We ran SOGGA on CdGaNO (Pca2_1) and found that its hole mass (harmonic mean over directions) is 1.329 m_e.
We ran HSE06 hybrid DFT on In3Ga3NP4As (P1) and found that its hole mass (harmonic mean over directions) is 0.211 m_e and its energy of mixing from In6NP4As and Ga6NP4As in the R3 structure is -11.46 meV/atom.
We ran TM on ordered W0.5Mo0.5S1.5Se0.5 (P2/m) and found that its hole mass (harmonic mean over directions) is 0.861 m_e.
When ordered NaSn0.5Ge0.5F2Br (Pm) is calculated with r2SCAN meta-GGA (remark: doubtful), the hole mass (harmonic mean over directions) is 1.827 m_e.
When a two-dimensional crystal of BBiCaS4 (C2/m) (1-layer-thick film) is calculated with HISS+SOC (remark: doubtful), the hole mass (harmonic mean over directions) is 0.550 m_e.
We ran HSE06 hybrid DFT on ordered Al0.4Ga0.6P (Imm2) and found that its hole mass (harmonic mean over directions) is 0.274 m_e.
We ran r2SCAN meta-GGA on As2Au3H3La3P (R3) and found that its hole mass (harmonic mean over directions) is 0.255 m_e, its shear modulus (Hill average) is 46.72 GPa, its Young's modulus (Hill average) is 118.6 GPa, its energy of mixing from LaAuAsH and LaAuPH in the P3m1 structure is -3.054 meV/atom, its Poisson's ratio (Hill average) is 0.269 and its longitudinal speed of sound in a polycrystal is 4.069 km/s.
We ran SCAN on Ba2N3P (Cmcm) and found that its hole mass (harmonic mean over directions) is 1.132 m_e.
We ran r2SCAN meta-GGA on Na4In4AsP3 (P1) and found that its hole mass (harmonic mean over directions) is 0.542 m_e, its shear modulus (Hill average) is 16.53 GPa, its Young's modulus (Hill average) is 42.74 GPa, its energy of mixing from NaInP and NaInAs in the C2/m structure is 1.059 meV/atom, its Poisson's ratio (Hill average) is 0.293 and its longitudinal speed of sound in a polycrystal is 3.811 km/s.
When orange HgI2 (I4_1/amd) is calculated with r²SCAN+D3(BJ), the hole mass (harmonic mean over directions) is 0.572 m_e. Experimentally, HgI2 (phase not stated) has a hole mass of 1.55 m_e (along c, polaron mass, at 5 K or lower, cyclotron resonance).
We ran r²SCAN+rVV10 on Fr2I4Sn (I4/mmm) and found that its hole mass (harmonic mean over directions) is 0.150 m_e.
We ran DFT (PBEsol) on MgCd2Te2Se (P1) and found that its hole mass (harmonic mean over directions) is 0.250 m_e and its energy of mixing from MgCd2Te3 and MgCd2Se3 in the Cc structure is 12.05 meV/atom.
We ran WC on AsBa2Na3Sb2Sr (Amm2) and found that its hole mass (harmonic mean over directions) is 0.236 m_e.
When AsCs2Ga2OP (Cm) is calculated with r2SCAN meta-GGA (remark: doubtful), the hole mass (harmonic mean over directions) is 0.547 m_e.
We ran PBEsol+D3(BJ) on ordered AgCl0.5I0.25Br0.25 (I-4) (remark: doubtful: it relaxed to a cell whose proportions differ from the given one's by over 8%) and found that its hole mass (harmonic mean over directions) is 0.622 m_e and its highest zone-centre vibration of the computed cell is 223.0 cm⁻¹.
We ran DFT (PBEsol) on B2Ba2CaS4Se2 (P-1) and found that its hole mass (harmonic mean over directions) is 0.650 m_e and its energy of mixing from Ba2CaB2S6 and Ba2CaB2Se6 in the C2/m structure is 4.424 meV/atom.
When ordered Cs0.5Rb0.5HBr2 (I422) is calculated with vdW-DF-cx (remark: doubtful), the hole mass (harmonic mean over directions) is 1.099 m_e.
When CaPbSe4Sr2 (P2/m) is calculated with HLE17, the hole mass (harmonic mean over directions) is 0.780 m_e.
We ran r2SCAN meta-GGA on BeCdSeTe3Zn2 (Cm) and found that its hole mass (harmonic mean over directions) is 0.345 m_e, its shear modulus (Hill average) is 23.63 GPa, its Young's modulus (Hill average) is 61.33 GPa, its energy of mixing from BeZn3SeTe3 and BeCd3SeTe3 in the Cm structure is 12.08 meV/atom, its Poisson's ratio (Hill average) is 0.298 and its longitudinal speed of sound in a polycrystal is 3.870 km/s.
When Hg2InRbTe4 (I222) is calculated with rev-vdW-DF2, the hole mass (harmonic mean over directions) is 1.224 m_e.
When α-O4SiZn2 is calculated with WC, the hole mass (harmonic mean over directions) is 2.938 m_e.
When Ba4AsBr5 (Immm) is calculated with DFT-LDA, the hole mass (harmonic mean over directions) is 2.331 m_e.
We ran HSE06 hybrid DFT on ordered YSb2O4Br0.5Cl0.5 (I4/mmm) and found that its hole mass (harmonic mean over directions) is 0.709 m_e.
We ran mBJ on CuGaSTe (Cc) and found that its hole mass (harmonic mean over directions) is 0.429 m_e.